DFT results

## SrGeTeO₆ (P312, #149)
HSE06 results
theoretical band gap: 5.10 eV

## barium indate (P2₁/c, #14)
LDA results
formation energy from the elements: -2.22 eV/atom